Ti2LiSb3 (P-4m2) | PBEsol+DMFT | max. long-lived d moment (PM state): 0.318 μ_B | maximum instantaneous local moment of a d shell: 1.666 μ_B | quasiparticle mass renormalisation: 1.281
Ti4Co3Cu (Pmmm, #47) | PBEsol+DMFT | max. long-lived d moment (PM state): 0.434 μ_B | maximum instantaneous local moment of a d shell: 1.653 μ_B | quasiparticle mass renormalisation: 1.522